DFT results

P2SiZn in No. 115, (112) face / r²SCAN / specific surface energy 0.90 J m⁻²